Within r2SCAN, tetragonal Zn₂Ni₃Tm₆ in I4/mmm, no. 139 (remark: 4f moments left out; the magnetic order is undecided) is found to have a largest atomic moment of 0.09 μB, a magnetisation of 0.02 T and a size of the spin polarisation at Fermi level of 0.00 %.

Within r2SCAN+rVV10, cubic Bi₃Sr₄ in I-43d, no. 220 is found to have a formation energy of -1.10 eV per atom.

Within the study of adsorption in HSE06 (starting from r2SCAN's structures), the (0001) surface of trigonal Zn₂Mo₂Ti₅C₆ in P-3m1, no. 164 is found to have an adsorption energy of H by HSE06 of -0.23 eV.

monoclinic Zn₁₅Ni₁₃Co₂O₃₂H₂ in Cm, no. 8 was studied in r2SCAN+U, where its formation energy equals -1.37 eV per atom.

tetragonal In₂CaLi₄GeTe₄S₄ in P-42m, no. 111 was studied in r2SCAN, where its magnetic moment equals 0.00 μB per atom.

Within G0W0 from r2SCAN, FrSiON in Cmce is found to have a calculated band gap by G0W0 of 3.68 eV.

Within r2SCAN, against HSE06's band edges, Cu on the Mg site in tetragonal Zn₂Mg₂TeS₃ in P-4m2, no. 115 is found to have a height of Cu's acceptor level above the valence-band top of 1.10 eV and a defect's deepest level, from the nearer band edge of 1.10 eV.

Within r2SCAN+rVV10, the (100) surface of tetragonal Al₃Ir₄Li in I4/mmm, no. 139 is found to have a work function of 4.89 eV.

Within the study of a defect in DD-RSH-CAM (with r2SCAN+rVV10's lattice and size correction), a H interstitial in tetragonal ordered Hg₀.₂₅Zn₀.₇₅Te in I-42m, no. 121 is found to have a defect's donor level by DD-RSH-CAM, below the conduction-band bottom of 0.83 eV, a defect's acceptor level by DD-RSH-CAM, above the valence-band top of 1.24 eV, a defect's deepest level by DD-RSH-CAM, from the nearer band edge of 0.83 eV and a formation energy of interstitial H⁺ at the valence-band top, from H2 gas, by DD-RSH-CAM of 1.00 eV.

orthorhombic ZnCu₈Ca₇O₁₆ in Pmm2, no. 25 was studied in HSE06, where its volume equals 12.1 Å³ per atom.

Within r2SCAN, hexagonal Sc₄C₂SBr in P-6m2, no. 187 is found to have a magnetic moment of 0.00 μB per atom.

rhombohedral HfPd₃K₂Se₆ in R-3m, no. 166 was studied in r2SCAN, where its bulk modulus equals 26 GPa.

Within r2SCAN+rVV10, NaZr4Ga2N2 in P3m1 is found to have a calculated band gap of 0.00 eV.

Within r2SCAN, cubic TaLa₆N₈ in Fm-3m, no. 225 (remark: the magnetic order is undecided) is found to have a largest atomic moment of 0.13 μB, a magnetisation of 0.04 T and a size of the spin polarisation at Fermi level of 70 %.

Within r2SCAN, tetragonal TiSrF₆ in P4₂/mcm, no. 132 is found to have a volume of 14.0 Å³ per atom.

Within r2SCAN, monoclinic Ga₃NiCu₄Te₈ in P2, no. 3 is found to have a volume of 26.5 Å³ per atom.